Within r2SCAN meta-GGA, a periodically ordered alloy containing 1 Ta_Mo per 16 Mo lattice sites in molybdenum (Mo) (No. 229) (Mo₁₅Ta (Pm-3m), neutral cell, [100] uniaxial tension with lateral and shear stresses relaxed) is found to have a true tensile stress at 13.4% strain of 31.2 GPa, a true tensile stress at 15% strain of 30.8 GPa and a true tensile stress at 17.5% strain of 29.4 GPa.
indium(III) arsenide (InAs) (No. 216) ([100] tensile test at a constant confining pressure of 8 GPa, other stresses relaxed, stress and strain measured from the hydrostatically compressed state) was studied in r2SCAN meta-GGA (remark: past the first instability in r2SCAN), where its true tensile stress at 20% strain equals 14.3 GPa, its true tensile stress at 22.5% strain equals 15.9 GPa, its true tensile stress at 25% strain equals 17.1 GPa, its true tensile stress at 27.5% strain equals 17.8 GPa, its true tensile stress at 30% strain equals 18.1 GPa and its true tensile stress at 31.2% strain equals 17.7 GPa.
Within r2SCAN meta-GGA, titanium mononitride (TiN) (No. 225) ([111] tensile test at a constant confining pressure of 8 GPa, other stresses relaxed, stress and strain measured from the hydrostatically compressed state) (remark: past the first instability in r2SCAN) is found to have a true tensile stress at 17.5% strain of 73.6 GPa.